First-principles data

formula  space group  functional  result
IrMgPdZn  Pmmm, #47  DFT-r2SCAN  ρλ figure of merit along the worst transport axis 18.5 ×10⁻¹⁶ Ω m²
Ir2NbNi4Ta  Amm2, #38  DFT-r2SCAN  ρλ figure of merit along the worst transport axis 50.1 ×10⁻¹⁶ Ω m²
AuNbV  Cm, #8  DFT-r2SCAN  ρλ figure of merit along the worst transport axis 34.0 ×10⁻¹⁶ Ω m²
Pt7V  I4/mmm, #139  DFT-r2SCAN  ρλ figure of merit along the worst transport axis 13.8 ×10⁻¹⁶ Ω m²; degree of spin polarization of the current 9 %
STaV  P21/c, #14  DFT-r2SCAN  ρλ figure of merit along the worst transport axis 19.7 ×10⁻¹⁶ Ω m²
MnPt4Sn3Sr2  P-4m2, #115  DFT-r2SCAN  ρλ figure of merit along the worst transport axis 90.0 ×10⁻¹⁶ Ω m²
Cu3PdY3  Imm2, #44  DFT-r2SCAN  ρλ figure of merit along the worst transport axis 18.4 ×10⁻¹⁶ Ω m²
FeGa2Y  Cmmm, #65  DFT-r2SCAN  ρλ figure of merit along the worst transport axis 100 ×10⁻¹⁶ Ω m²
Ag6AlGa2  P-1, #2  DFT-r2SCAN  ρλ figure of merit along the worst transport axis 14.1 ×10⁻¹⁶ Ω m²
Ir2NiRh  Pmm2, #25  DFT-r2SCAN  ρλ figure of merit along the worst transport axis 9.13 ×10⁻¹⁶ Ω m²
BTe4Zr4  C2/m, #12  DFT-r2SCAN  ρλ figure of merit along the worst transport axis 251 ×10⁻¹⁶ Ω m²
Ti4C3S  P63/mmc  DFT-r2SCAN  ρλ figure of merit along the worst transport axis 39.1 ×10⁻¹⁶ Ω m²